PET-OMat-S (machine-learned potential) predicts that Y<sub>4</sub>Pd<sub>3</sub>PtBi<sub>4</sub> (P-43m, cubic) has a formation energy of -0.95 eV per atom.